Computed values

| compound | space group | theory | result |
|---|---|---|---|
| BiBaO2Br | No. 12 | vdW-DF3-opt2 | calculated density 6.60 g/cm^3; ΔE vs. competing phases 31 meV/atom |
| vacancy-ordered double perovskite cesium hexabromoplatinate | - | r²SCAN+rVV10 | net spin moment 0.00 μB/atom |
| Co4GeSi3 | R3 | DFT-PBE | formation enthalpy -0.48 eV/atom |
| PbSnB2O6 | No. 148 | DFT-r2SCAN | net spin moment 0.00 μB/atom |